Within RPBE at r²SCAN's lattice, a N-on-O substitution adjacent to a S-on-O substitution in α-quartz silicon dioxide (charge state 0, C1 symmetry) is found to have a mean separation of the defect's nitrogen atom from 2 neighbouring silicon atoms of 1.686 Å.